DFT results

* wurtzite gallium nitride (space group P63mc, No. 186), Vac_N–Sn_Ga, N↑ − N↓ equivalent to 0 μB at q = +2 and 1 μB at q = +1: HSE06 transition level above valence band (+2/+1) 2.51 eV, transition level below conduction band (+2/+1) 0.70 eV
* otherwise hydrogen-covered silicon (110) face, band of the Si-H stretch of SiH bonded to three Si (3 modes per cell) at the reacting site after the step BH3(g) → BH2* + H* (at two bonded surface atoms (bare Si and bare Si)), computational cell 1.3 nm² in area: rev-vdW-DF2 (remark: the product may have lower forms) mean length of the stretching bonds 1.505 Å
* initially bare TiN(111), ending in Ti, after replacing 6.5 N per nm² by 3 Cl each, removal of one surface atom as TiCl4(g), periodic surface cell, 0.93 nm² in area: RPBE//r2SCAN+rVV10 (remark: not checked against measurements; a rebuilt layer, which a real surface needn't reach; an upper bound; r2SCAN+rVV10's magnetism here may be an artefact; the slab may be too thin) removal energy (at the easiest site found, with any ligands taken from the surface) -0.03 eV
* a-SiO2 (4.1 OH/nm²), reaction [C2H3O2]* + Hf(NMe2)4 → NMe2* + [C2H3O2]Hf(NMe2)3 (Hf(NMe2)4 = tetrakis(dimethylamido)hafnium) at a full inhibitor layer of acetic acid (bound by AcOH + OH* → C2H3O2* + H2O; 3.4 per nm²), 1.45 nm² of surface per supercell: r2SCAN+rVV10 (remark: not checked against measurements; from a constrained structure, not a true saddle; one patch of a glass that a learned potential made; the slab has a lower form) transition-state energy (relative to the separated reactants) -0.97 eV, activation barrier (from the adsorbed state) 0.12 eV